Simulation summary

- (111) surface of iridium with 25% of its fcc hollows occupied by oxygen in a 2×2 superstructure, Mo atom (bonded to 6 F, and to O of the surface) of intact adsorbed MoF6, coverage 0.98 per nm²: r²SCAN+rVV10 (remark: partly dissociated, with a bond stretched by over 18%; a bond of the surface opens) shortest bond length Mo-F 1.84 Å, longest bond length Mo-F 2.25 Å, bond length Mo-O (to the surface) 1.77 Å, height above the adsorbate-free surface's top heavy atom 2.2 Å